First-principles data

With DFT-r2SCAN, we obtain for iron thioindate (I-42m) a magnetic moment per atom of 0.57 μ_B/atom. Calculations on an Al1 Mn1 Si1(001) slab (P4/nmm) (17.1 Å film) with DFT-HSE06 yield a magnetic moment per atom of 1.05 μ_B/atom. Calculations on Co1 Hf1 Ir1 Zr1 (F-43m) with DFT-PBEsol (remark: not the ground state) yield a magnetic moment per atom of 0.25 μ_B/atom. Calculations on FeCoPt (I4mm) with DFT-HSE06 yield a magnetic moment per atom of 1.86 μ_B/atom. With DFT-PBEsol, we obtain for a film, in (10-10) orientation, of Al6 Fe1 Ga2 (about 12 Å thick (on the ordered crystal's own axes)) a magnetic moment per atom of 0.06 μ_B/atom. With DFT-r2SCAN, we obtain for Au2 Co2 Cu4 Ru1 (Immm) a magnetic moment per atom of 0.67 μ_B/atom. With HSEsol, we obtain for a Co3 Pt5(110) slab (P4/mmm) (5.7 Å film) (remark: doubtful: the cells may be in different spin or electronic states, so their differences needn't come from the stated change) a magnetic moment per atom of 1.09 μ_B/atom. With DFT-HSE06, we obtain for the (100) surface of Sr2IrNiO6 (I4/m) (8.2 Å film) a magnetic moment per atom of 0.37 μ_B/atom. With optB88-vdW, we obtain for Co5 Cr1 (Cm) (remark: doubtful) a magnetic moment per atom of 0.68 μ_B/atom. Calculations on a Ge2 Mn3 Si1 Zr3(10-10) slab (P-62m) (22.7 Å film) with HSEsol yield a magnetic moment per atom of 0.96 μ_B/atom. With DFT-HSE06, we obtain for a Co1 Ni5(110) slab (P4/mmm) (3.5 Å film) (remark: doubtful: the run may have ended in a false, metastable or unconverged electronic or spin state) a magnetic moment per atom of 1.09 μ_B/atom. With DFT-r2SCAN, we obtain for a 2D sheet of CdI2-type cobalt dibromide (4 layers) a magnetic moment per atom of 1.00 μ_B/atom. With DFT-HSE06, we obtain for an Au1 Cu1 Ni2(110) slab (P4mm) (3.8 Å film) (remark: doubtful) a magnetic moment per atom of 0.49 μ_B/atom. Calculations on a Ba1 Fe1 Si3(100) slab (I4mm) (8.5 Å film) with DFT-HSE06 yield a magnetic moment per atom of 0.49 μ_B/atom. With DFT-HSE06, we obtain for an As1 Fe5(010) slab (Cmmm) (11.8 Å film) a magnetic moment per atom of 2.35 μ_B/atom. Calculations on the (100) surface of MgPt2Ni (I4/mmm) (5.9 Å film) with DFT-HSE06 yield a magnetic moment per atom of 0.36 μ_B/atom.